{"compound": "diamond-cubic Ge", "space_group": "Fd-3m", "system": "Sb on Ge's site next to a vacancy of Ge, at the measured lattice, charge -2, spin 1/2, about Cs symmetry, nucleus: Ge with 4 Ge at 2.45 to 2.46 Å, 4.3 Å from the atom with the most spin, mean of 2 alike", "method": "DD-PBE0 on HSE06 geometries", "remark": "probably depends on the cell's size; the isotropic part lacks core polarization", "⁷³Ge isotropic HF parameter a [MHz]": -3.53, "uniaxial part (A∥ − A_iso)/2 of the Ge-73 hyperfine tensor [MHz]": -1.01}